Simulation summary

crystal & space group & case & functional & remark & result \\
\hline
PtS2-supported PtSSe layer (Se-Pt-S bottom to top) in the registry halfway between AbC AbC and AbC BcA & - & stacking listed bottom to top, anions in uppercase, layers strained to a common in-plane lattice constant & r2SCAN+rVV10 & not checked against measurements & ΔE relative to AbC AbC stacking 23.67 meV per unit cell; distance from the top atomic plane of the lower layer to the bottom atomic plane of the upper layer 3.184 Å; potential step ΔV (upper minus lower vacuum) -591.6 mV \\
c-Si & - & In-Ga pair (InSi–GaSi), total spin moment of 0 μB in the 0 charge state and 1 μB in the -1 charge state & HISS & - & mass-weighted structural difference ΔQ = (Σ m_i ΔR_i²)^½ between charge states 0 and -1 2.67 amu^½ Å; max. atomic displacement, 0/-1 0.20 Å \\
2H-WSe2 & P6_3/mmc, #194 & Ta-Cl pair (TaW–ClSe), 2H stacking, cell parameters taken from experiment, defect charge 0 & r2SCAN meta-GGA & such values missed their lab check, which had only other elements & W 4f ΔBE (initial state, defective minus perfect crystal, 2-atom average at 4.2 Å from the defect center) -0.11 eV; Se 3d ΔBE (initial state, defective minus perfect crystal, 2-atom average at 4.2 Å from the defect center) 0.06 eV; initial-state ΔBE(Se 3d) vs. defect-free crystal (single atom at r = 4.8 Å from defect center) 0.11 eV \\
p(2×2) asymmetric-dimer reconstruction of clean Ge(100) & - & C atom (bonded to 2 O and C) of intact adsorbed EtCOOH, coverage 0.78 × 10¹⁴ cm⁻² & r2SCAN on r2SCAN+rVV10 geometries & - & ground-state QTAIM charge of C 1.54 e \\
interstitially incorporated Ag in amorphous Ga2O3 & - & charge: +1, configurational average over supercells & r2SCAN meta-GGA & a learned potential made the glass & Bader charge of Ag at the transition state of migration 0.55 e; total magnetic moment at the transition state of migration 0.0 μ_B; NN distance of Ag (migration transition state, TS) 2.15 Å; elastic strain energy of the glass network at the migration transition state 2.26 eV \\
low quartz (SiO2) & - & Sn-Al pair (SnSi–AlSi), charge 0, spin 1/2, about C1 symmetry, nucleus: Si with 4 O at 1.59 to 1.62 Å, 3.34 Å from the atom with the most spin & PBEsol on HSE06 geometries & HSE06, which gave the structure, may spread the hole too far & spin density integrated over the atom's Voronoi cell -0.001 electrons \\
2H-MoTe2 & P6_3/mmc, #194 & Sn dopant on a Mo site (SnMo) & HSE06 hybrid DFT & - & (+/0) charge transition level above the VBM 0.15 eV; (+/0) charge transition level below the CBM 1.06 eV; (0/−) charge transition level above the VBM 0.44 eV; (0/−) charge transition level below the CBM 0.77 eV \\
Bi_3 on clean C54 TiSi2(001) & - & putative global minimum, including any reaction with the surface & r2SCAN+rVV10 & this method missed its lab check; it reacts with the surface, and a lower structure may well be missing; the thin slab distorts; the surface is metastable, as it has a lower form & per-atom dissociation energy of the supported cluster into isolated adatoms -0.31 eV; mean adsorption energy per atom relative to free atoms (positive = exothermic) 3.35 eV \\
bare (111) slab of bixbyite-phase In2O3 & - & surface O atom (bonded to 2 In, and to N of the adsorbate; 0.1 Å below the adsorbate-free surface's top heavy atom) beside reacted NF3 (split into NO (with O from the slab, on O) and 3 × F (on In)), coverage 0.56 × 10¹⁴ cm⁻² & r2SCAN on r2SCAN+rVV10 geometries & other products may be lower & ground-state QTAIM charge of O -0.83 e \\
bare Si0.5Ge0.5(001)-2×1 & - & band of the wag of BH2 bonded to Si (one mode per cell) at the reacting site after the step BH3(g) → BH2* + H* (at the two atoms of one dimer (bare Si and bare Si)), in-plane cell area of 2.5 nm² & r2SCAN+rVV10 & not checked against measurements; the product may have lower forms & IR intensity per cell from the dynamic dipole normal to the surface 5.4 km/mol \\
an O vacancy near the interface of HfO2 on Ge(001) & - & 4.6 Å into the amorphous HfO2 from interface 1, the upper (001) face of Ge against HfO2, at a site bonded to 3 Hf, Fermi level at the VBM of Ge, against O2 molecules & r2SCAN meta-GGA & one site in one model; includes a wider rearrangement of the stack; a lower structure may be missing; not checked against measurements & defect formation energy in charge state +2 1.79 eV \\
hexagonal La2O3(0001) hydroxylated to 10.0 OH groups per nm² & - & band of the antisymmetric La-O stretch of O bonded to three La and Mo (mixed with the bend of OH bonded to three La; skeletal bend at Mo bonded to Cl and four O; one mode per cell) at the reacting site after the step O-H* + MoO2Cl2 → O-MoO2Cl* + HCl, in-plane cell area of 1.2 nm² & DFT (PBEsol) & such values missed their lab check in r2SCAN+rVV10; one of several forms of this termination; the product may have lower forms; less sure, as it couples to atoms that were held & harmonic frequency ω 443 cm-1 \\